Simulation summary

Rb2YOsO6 (Fm-3m) was studied in r2SCAN, where its intensity reflection coefficient at 450 nm equals 39 %, its intensity reflection coefficient at 550 nm equals 23 %, its intensity reflection coefficient at 633 nm equals 18 % and its intensity reflection coefficient at 650 nm equals 17 %.
Within r2SCAN, Cs2YCd3F12 (R-3m) is found to have an intensity reflection coefficient at 450 nm of 2 %, an intensity reflection coefficient at 550 nm of 2 %, an intensity reflection coefficient at 633 nm of 5 % and an intensity reflection coefficient at 650 nm of 5 %.
Within r2SCAN, RuMnZr₂ (No. 225) is found to have an intensity reflection coefficient at 450 nm of 47 %, an intensity reflection coefficient at 550 nm of 51 %, an intensity reflection coefficient at 633 nm of 53 % and an intensity reflection coefficient at 650 nm of 53 %.
Within r2SCAN, V₆GeP (No. 200) is found to have an intensity reflection coefficient at 450 nm of 59 %, an intensity reflection coefficient at 550 nm of 61 %, an intensity reflection coefficient at 633 nm of 60 % and an intensity reflection coefficient at 650 nm of 60 %.
CuBa₂IO₆ (No. 139) was studied in r2SCAN, where its intensity reflection coefficient at 450 nm equals 8 %, its intensity reflection coefficient at 550 nm equals 20 %, its intensity reflection coefficient at 633 nm equals 22 % and its intensity reflection coefficient at 650 nm equals 23 %.
HfZr9Al2 (P4/mmm) was studied in r2SCAN, where its intensity reflection coefficient at 450 nm equals 54 %, its intensity reflection coefficient at 550 nm equals 58 %, its intensity reflection coefficient at 633 nm equals 60 % and its intensity reflection coefficient at 650 nm equals 60 %.
ordered Ba₀.₅Ca₀.₅B₆ (No. 225) was studied in r2SCAN, where its intensity reflection coefficient at 450 nm equals 32 %, its intensity reflection coefficient at 550 nm equals 33 %, its intensity reflection coefficient at 633 nm equals 30 % and its intensity reflection coefficient at 650 nm equals 29 %.
IrSc₂CoO₈ (No. 65) was studied in r2SCAN+U, where its intensity reflection coefficient at 450 nm equals 31 %, its intensity reflection coefficient at 550 nm equals 34 %, its intensity reflection coefficient at 633 nm equals 38 % and its intensity reflection coefficient at 650 nm equals 38 %.